Computed values

With r²SCAN, we obtain for W2MoGeSi5 (Fmm2) a formation energy per atom of -0.28 eV/atom.
With r²SCAN, we obtain for CoAlO3 (Pna21) a calculated E_gap of 1.75 eV.
With r²SCAN, we obtain for CaSb2O4 (P42/mbc) a bulk modulus of 40 GPa.
Calculations on Ga2SiSe (I-42d) with HSE06 yield a volume of 23.4 A^3/atom.
With r2SCAN+rVV10, we obtain for Ge2Te3 (P-31m) a volume of 29.6 A^3/atom.
With PBEsol, we obtain for A15 Ta3Sn a shear elastic modulus of 35 GPa and a modulus of elasticity in tension of 98 GPa.
With r²SCAN, we obtain for BaLa47Ni15C (Cm) a volume of 30.6 A^3/atom.
With r²SCAN, we obtain for the (111) surface of Cr3Be3C (Fd-3m) an E_surf of 2.42 J m⁻².